Calculated properties

formula, space group, case, method, remark, result
Ti2InN, C2/m, -, SG4, -, DOS within ~0.4 eV of EF 0.568 states/eV per atom
Cu2SnSTe2, Cmc2_1, -, vdW-DF-cx, -, DOS within ~0.4 eV of EF 0.316 states/eV per atom
CoSi2, I4/mcm, -, DFT (r2SCAN), -, DOS within ~0.4 eV of EF 0.334 states/eV per atom; max. Γ phonon freq. (computed cell) 437.9 1/cm
Mg2AgZn2Hg, C2/m, -, DFT (r2SCAN), -, DOS within ~0.4 eV of EF 0.255 states/eV per atom; max. Γ phonon freq. (computed cell) 252.8 1/cm
KSe8, I-4m2, -, DFT-PBEsol, doubtful: it relaxed to a cell whose proportions differ from the given one's by over 8%, DOS within ~0.4 eV of EF 0.414 states/eV per atom; max. Γ phonon freq. (computed cell) 294.2 1/cm
LaRhGa, Amm2, -, DFT-PBEsol, -, DOS within ~0.4 eV of EF 0.675 states/eV per atom; shear modulus (VRH average) 28.46 GPa; isotropic Young's modulus in the Voigt–Reuss–Hill (VRH) scheme 77.16 GPa; max. Γ phonon freq. (computed cell) 233.0 1/cm; directionally averaged bare plasma frequency 4.484 eV; ρ × λ (directional average) 12.28 10⁻¹⁶ Ω m²
Sc2Pt2Zn, C2/m, -, DFT-PBEsol, -, DOS within ~0.4 eV of EF 0.626 states/eV per atom; max. Γ phonon freq. (computed cell) 272.2 1/cm
Zr4Ta3TiGe4, I-42m, -, DFT-PBEsol, -, DOS within ~0.4 eV of EF 0.530 states/eV per atom; shear modulus (VRH average) 70.92 GPa; isotropic Young's modulus in the Voigt–Reuss–Hill (VRH) scheme 185.1 GPa; elastic modulus C11 344.4 GPa; elastic modulus C12 38.66 GPa; elastic modulus C13 83.24 GPa
Sr3Ag2Zn, P2/m, -, DFT-PBEsol, -, DOS within ~0.4 eV of EF 0.738 states/eV per atom; max. Γ phonon freq. (computed cell) 128.7 1/cm
Pt3Au6ZnHg2, Cmm2, -, rev-vdW-DF2, -, DOS within ~0.4 eV of EF 0.323 states/eV per atom
SnPt2S2Te2Se2, Cm, -, HSE06+D3(BJ), doubtful: it relaxed to a cell whose proportions differ from the given one's by over 8%, DOS within ~0.4 eV of EF 0.145 states/eV per atom; enthalpy of mixing ΔH_mix from the C2/m end members SnPt2S2Se4 and SnPt2S2Te4 13.47 meV per atom
Ti2CoAl8, P4/mmm, fixed Zr2CoAl8 cell, HISS+SOC, -, DOS within ~0.4 eV of EF 0.341 states/eV per atom
paramontroseite VO2, Pnma, -, PBEsol+U, -, DOS within ~0.4 eV of EF 0.123 states/eV per atom; spin polarization near the Fermi level 99.96 %; max. atomic spin moment ms 1.089 μB
Na4Ni5Pd, Cm, -, DFT (r2SCAN), -, DOS within ~0.4 eV of EF 0.638 states/eV per atom; spin polarization near the Fermi level -59.13 %; max. atomic spin moment ms 0.863 μB
Ta5W, Cmmm, -, DFT (LDA), -, DOS within ~0.4 eV of EF 1.124 states/eV per atom
Nb3Mo2WRu3Ni3, P-1, -, DFT-PBEsol, -, DOS within ~0.4 eV of EF 0.777 states/eV per atom; shear modulus (VRH average) 100.5 GPa; isotropic Young's modulus in the Voigt–Reuss–Hill (VRH) scheme 267.1 GPa; max. Γ phonon freq. (computed cell) 260.8 1/cm; enthalpy of mixing ΔH_mix from the Pmmm end members NbMoRuNi and NbWRuNi -0.913 meV per atom; Voigt-Reuss-Hill Poisson ratio ν_VRH 0.329